Calculated properties

At the AM05 level, ScY2Li3S3Te3 (P31m) (remark: doubtful: it includes the strain energy of another functional's geometry) shows a formation energy referenced to the P3m1 phases of LiYSTe and LiScSTe of 4.851 meV/atom.